Relaxed structures from a DFT study of these cases:
- a 2-atom Rh cluster on monolayer 1T-PtSe2
- a single Rh adatom on monolayer 1T-PtSe2
- a 3-atom Rh cluster on monolayer 1T-PtSe2
- a 4-atom Rh cluster on monolayer 1T-PtSe2
- a 5-atom Rh cluster on monolayer 1T-PtSe2
- a 6-atom Rh cluster on monolayer 1T-PtSe2

They can include metastable forms and reference structures, such as a clean host or a free molecule. Learned potentials proposed many of the starting structures, and made any amorphous part.

A slab (Pt16RhSe32, net moment 1 μB), relaxed in r2SCAN+rVV10:
49
Lattice="14.7368 0 0 7.3684 12.7624 0 0 0 21.2" pbc="T T F"
Se 5.405 5.247 1.806
Se 3.638 2.092 1.923
Se 16.528 5.296 1.924
Se 7.388 2.139 1.993
Se 11.041 2.124 2.022
Se 14.694 2.104 1.978
Se 9.233 5.34 2.046
Se 12.861 5.313 2.007
Se 7.4 8.517 2.046
Se 14.733 8.515 2.001
Se 18.442 8.518 1.993
Se 9.189 11.673 2.007
Se 12.899 11.692 2.001
Se 16.582 11.701 2.009
Se 20.255 11.691 2.021
Se 11.047 8.505 2.07
Pt 5.486 3.185 3.241
Pt 7.217 6.293 3.159
Pt 18.397 6.348 3.241
Pt 3.678 0.002 3.303
Pt 7.37 0.009 3.322
Pt 12.882 3.187 3.333
Pt 16.554 3.176 3.263
Pt 14.736 6.375 3.303
Pt 16.588 9.568 3.322
Pt 18.417 12.76 3.343
Pt 22.096 12.753 3.332
Pt 9.214 3.201 3.358
Pt 11.057 6.397 3.414
Pt 5.538 9.57 3.357
Pt 9.227 9.569 3.414
Pt 12.908 9.58 3.352
Se 1.84 1.074 4.624
Se 5.516 1.094 4.614
Se 3.66 4.239 4.574
Se 14.745 4.247 4.625
Se 7.344 4.31 4.633
Se 5.564 7.398 4.635
Se 16.601 7.42 4.615
Se 9.201 1.062 4.667
Se 12.893 1.063 4.665
Se 11.053 4.249 4.695
Se 12.956 7.449 4.682
Se 7.364 10.639 4.695
Se 14.757 10.647 4.655
Se 18.416 10.628 4.666
Se 11.087 10.686 4.682
Se 9.565 7.652 4.997
Rh 7.68 6.561 5.715

A slab (Pt16RhSe32, net moment 1 μB), relaxed in PBEsol:
49
Lattice="14.8016 0 0 7.4008 12.8186 0 0 0 21.2933" pbc="T T F"
Se 5.416 5.263 1.844
Se 3.652 2.1 1.982
Se 14.761 2.113 2.035
Se 7.418 2.151 2.042
Se 16.596 5.318 1.982
Se 14.799 8.55 2.05
Se 18.524 8.553 2.042
Se 12.954 11.746 2.049
Se 11.094 2.133 2.069
Se 12.921 5.334 2.057
Se 9.291 5.353 2.059
Se 11.094 8.541 2.105
Se 7.431 8.575 2.06
Se 9.23 11.728 2.057
Se 20.346 11.745 2.069
Se 16.655 11.752 2.058
Pt 7.262 6.329 3.117
Pt 3.693 0 3.327
Pt 7.401 0.01 3.34
Pt 5.511 3.203 3.262
Pt 16.628 3.191 3.29
Pt 3.679 6.375 3.263
Pt 14.797 6.403 3.328
Pt 16.661 9.609 3.34
Pt 9.256 3.218 3.369
Pt 12.939 3.202 3.355
Pt 11.1 6.423 3.42
Pt 5.565 9.611 3.369
Pt 9.262 9.606 3.42
Pt 12.961 9.62 3.365
Pt 18.499 12.817 3.361
Pt 22.193 12.81 3.355
Se 1.848 1.077 4.621
Se 5.541 1.099 4.606
Se 3.679 4.26 4.569
Se 14.808 4.266 4.622
Se 7.388 4.362 4.6
Se 5.623 7.422 4.6
Se 16.674 7.453 4.606
Se 14.818 10.692 4.64
Se 9.242 1.069 4.652
Se 12.949 1.067 4.658
Se 11.097 4.272 4.678
Se 12.999 7.485 4.669
Se 7.398 10.68 4.678
Se 11.132 10.72 4.669
Se 18.499 10.673 4.653
Se 9.579 7.667 4.968
Rh 7.699 6.582 5.677

A slab (Pt16RhSe32, net moment 1 μB), relaxed in rev-vdW-DF2:
49
Lattice="14.8747 0 0 7.4374 12.8819 0 0 0 21.3984" pbc="T T F"
Se 5.449 5.293 1.829
Se 3.666 2.11 1.955
Se 14.833 2.123 2.015
Se 7.456 2.162 2.023
Se 16.677 5.342 1.956
Se 12.983 5.36 2.038
Se 14.871 8.593 2.029
Se 18.617 8.597 2.024
Se 9.274 11.784 2.038
Se 13.018 11.802 2.029
Se 16.739 11.81 2.039
Se 11.147 2.145 2.054
Se 9.325 5.386 2.066
Se 7.468 8.603 2.066
Se 11.148 8.583 2.094
Se 20.446 11.802 2.054
Pt 7.289 6.355 3.17
Pt 3.711 0.001 3.336
Pt 5.538 3.217 3.271
Pt 16.71 3.207 3.301
Pt 14.872 6.434 3.337
Pt 18.571 6.407 3.272
Pt 7.438 0.009 3.352
Pt 9.3 3.232 3.388
Pt 13.003 3.218 3.369
Pt 11.157 6.455 3.442
Pt 5.591 9.659 3.389
Pt 9.31 9.656 3.442
Pt 13.027 9.668 3.379
Pt 16.743 9.657 3.352
Pt 18.59 12.88 3.377
Pt 22.303 12.873 3.369
Se 5.567 1.106 4.647
Se 3.697 4.281 4.609
Se 16.757 7.489 4.648
Se 1.858 1.083 4.664
Se 9.286 1.073 4.699
Se 13.014 1.073 4.703
Se 11.154 4.291 4.729
Se 14.882 4.288 4.664
Se 7.418 4.363 4.663
Se 5.63 7.464 4.665
Se 13.072 7.522 4.715
Se 7.434 10.736 4.729
Se 14.892 10.745 4.685
Se 18.588 10.726 4.699
Se 11.191 10.781 4.715
Se 9.655 7.722 5.036
Rh 7.758 6.625 5.746
